DFT results

MgCdO2 (space group R3m), at 2 GPa by r²SCAN → volume per atom 13.7 A^3/atom
MgPt2Ga (space group I4/mmm) by r²SCAN → volume per atom 14.9 A^3/atom